* *MoO(OH)Br2 + *H → *MoOBr2 + *H2O on Mo(111): optB88-vdW//rev-vdW-DF2 (remark: this method puts whole depositions too far uphill) reaction energy with each species adsorbed separately 0.78 eV
* H2(ads) → 2 H(ads) on Ir(111) with 6.8 preadsorbed I atoms per nm², 1.03 nm² cell: r2SCAN+rVV10//rev-vdW-DF2 (remark: not checked against measurements; an adsorbed state may be short-lived) reaction energy with each species adsorbed separately -0.13 eV
* dissociation of adsorbed NiCl into adsorbed Ni and Cl on Ni(111): RPBE//rev-vdW-DF2 (remark: this method puts whole depositions too far uphill) reaction energy with each species adsorbed separately 0.12 eV
* H-passivated In0.25Ga0.75N(0001), except at the reaction site, reaction NH2* + H* → NH3(g) (recombinative desorption) at two neighbouring top atoms (Ga-NH2 and Ga-H), H on three top atoms in four, 1.11 nm² cell: HSE06-D3(BJ)//r2SCAN+rVV10 (remark: not checked against measurements; one random arrangement of the alloy) overall reaction energy, products separated 2.66 eV, E_rxn, adsorbed final state, no desorption 0.88 eV, E_des of the gaseous product 1.78 eV
* elementary step Ti(CH3)* → Ti(CH2)* + H* over the silicon-terminated (021) facet of C49-phase TiSi2 (axis convention a < c < b): optB88-vdW//rev-vdW-DF2 (remark: this method puts whole depositions too far uphill) reaction energy with each species adsorbed separately 0.15 eV
* COH(ads) → CO(ads) + H(ads) on Al-terminated RuAl(100): optB88-vdW//rev-vdW-DF2 (remark: not checked against measurements) reaction energy with each species adsorbed separately -1.01 eV
* elementary step Al(CH3)2Br* → Al(CH3)2* + Br* at the Al/Sc-terminated (111) surface of Al3Sc: optB88-vdW//rev-vdW-DF2 (remark: this method puts whole depositions too far uphill) reaction energy with each species adsorbed separately -0.20 eV
* La2O3 glass, reaction La-O + HF → La-F + H-O of one molecule with one La-O bond, at one 2.39 Å bond picked as typical, with the attacked La bonded to 6 O, and the leaving O to 4 La at angles of 91°, 99° and 159° to the bond: r2SCAN+rVV10 (remark: this method missed its lab check on reaction energies; a learned potential made the glass; other bonds change too; the search is unsure in glasses with a metal; the molecule falls apart with no barrier; the attacked bond doesn't fully break) energy change on reaction, starting from the free gas and the gas-free glass (negative when favoured) -1.55 eV
* the reaction RhCl3* + SiCl3* → RhCl2* + SiCl4* on Si-terminated MnP-type RhSi(011) (axes b < a < c): rev-vdW-DF2 (remark: this method puts whole depositions too far uphill) reaction energy with each species adsorbed separately 0.51 eV
* amorphous HfO2 with 6.7 OH per nm², reaction O-H* + HfCl4 → O-HfCl3* + HCl at a full inhibitor layer of butanethiol (bound by BuSH + OH* → C4H9S* + H2O; 3.3 per nm²), 1.19 nm² cell: ωB97M-V//r2SCAN+rVV10 (remark: not checked against measurements; one patch of a glass that a learned potential made) net reaction energy with reactants and products at infinite separation -0.85 eV
* Pt(111), with a quarter layer of O in fcc hollows (2×2), reaction Ru(dmbd)(CO)3 → C9H9O3Ru* + H* (dissociative adsorption; dmbd = 2,3-dimethylbutadiene), 1.07 nm² cell: r2SCAN+rVV10 (remark: not checked against measurements; its electronic state is in doubt) E(product) − E(separated reactants) -0.70 eV, reaction energy relative to the separated reactants, product at the best site found -1.65 eV
* conversion of NH3* + I* to NH2* + HI* on the N termination of ε-TaN(10-11): rev-vdW-DF2 (remark: not checked against measurements) reaction energy with each species adsorbed separately 1.29 eV
* otherwise clean Si(001)-2×1, with its top layer of Ge, reaction CH(CH3)2* → H* + C3H6(g) (β-hydride elimination; the group's β H atom goes to a surface Ge atom that is two bonds from its site) at the two atoms of one dimer (Ge-CH(CH3)2 and Ge-H), 2.36 nm² cell: r2SCAN+rVV10 (remark: not checked against measurements; a state with two lone dangling bonds may have a lower, spin-polarized form) energy of reaction including desorption of the gaseous product 1.90 eV, reaction energy (to the adsorbed products, before desorption) 1.05 eV, desorption energy E_des of the gaseous product 0.85 eV
* elementary step CH3NCH2* → CH3NCH* + H* at the Al/Ni-terminated (110) surface of NiAl: r2SCAN+rVV10//rev-vdW-DF2 (remark: not checked against measurements) reaction energy with each species adsorbed separately -0.36 eV
* dissociation of adsorbed CCHCCHCHO into adsorbed CCHCCHCO and H on Ru(0001): RPBE//rev-vdW-DF2 (remark: not checked against measurements) reaction energy with each species adsorbed separately -0.28 eV
* SiCl2F(ads) → SiCl2(ads) + F(ads) on Si-terminated Mo3Si(110): rev-vdW-DF2 (remark: not checked against measurements) reaction energy with each species adsorbed separately 0.32 eV
* the reaction CH3C(C)CH3* → CH3C(C)CH2* + H* on Al-terminated Al3Ti(110): rev-vdW-DF2 (remark: not checked against measurements) reaction energy with each species adsorbed separately 0.29 eV
* Cu2O(100) with 5.6×10¹⁴ cm⁻² bridging OH (copper native oxide model), reaction [C2H3O2]* + Ru(EtCp)2 → EtCp* + [C2H3O2]Ru(EtCp)* (Ru(EtCp)2 = bis(ethylcyclopentadienyl)ruthenium) at a full inhibitor layer of acetic acid (bound by AcOH + OH* → C2H3O2* + H2O; 5.6 per nm²), less one molecule per cell,, 1.43 nm² cell: HSE06-D3(BJ)//r2SCAN+rVV10 (remark: not checked against measurements) reaction energy before product desorption, relative to the separated reactants 2.44 eV
* the reaction RhI3* → RhI2* + I* on Al/Rh-terminated RhAl(110): RPBE//rev-vdW-DF2 (remark: this method puts whole depositions too far uphill) reaction energy with each species adsorbed separately -0.34 eV
* 4H-polytype SiC, (000-1) surface with bilayer steps, remaining dangling bonds terminated by H, reaction F* + H* → HF(g) (recombinative desorption) at two neighbouring atoms of a step's edge (Si-F and Si-H), 2.62 nm² cell: RPBE//r2SCAN+rVV10 (remark: not checked against measurements; a structure isn't fully relaxed; its electronic state is in doubt) overall reaction energy, products separated 4.00 eV
* β-Si3N4(0001) with 6.0 OH and 6.0 NH per nm², reaction O-H* + HfCl4 → O-HfCl3* + HCl, 1.50 nm² cell: rev-vdW-DF2//r2SCAN+rVV10 (remark: not checked against measurements; the slab has a lower form) reaction energy before product desorption, relative to the separated reactants 0.08 eV, net reaction energy with reactants and products at infinite separation 0.43 eV, reaction energy from the separated reactants to the separated products, with the surface annealed -0.03 eV, product desorption energy 0.35 eV
* the reaction cyclo[CH(SiI)CHCHCHCH]* → cyclo[CH(Si)CHCHCHCH]* + I* on Si-terminated NiSi2(111): optB88-vdW//rev-vdW-DF2 (remark: not checked against measurements) reaction energy with each species adsorbed separately -0.04 eV
* O-covered TiN(111) (1 ML O in the sites the next N layer would occupy), 1/3 of the O carrying H, reaction O-H* + Ru(EtCp)(NC4H4) → O-Ru(EtCp)* + pyrrole (Ru(EtCp)(NC4H4) = (ethylcyclopentadienyl)(pyrrolyl)ruthenium), 0.93 nm² cell: optB88-vdW//r2SCAN+rVV10 (remark: not checked against measurements) net reaction energy with reactants and products at infinite separation -0.30 eV
* Si4O5N2 glass, reaction Si-N + HF → Si-F + H-N of one molecule with one Si-N bond, at one 1.62 Å bond picked for a low transition state, with the attacked Si bonded to 4 N, and the leaving N to 2 Si at an angle of 142° to the bond: rev-vdW-DF2 on r2SCAN+rVV10 geometries (remark: the same calculation in r2SCAN+rVV10 missed its lab check on reaction energies; a learned potential made the glass; the attacked bond doesn't fully break) energy change on reaction, starting from the free gas and the gas-free glass (negative when favoured) -1.51 eV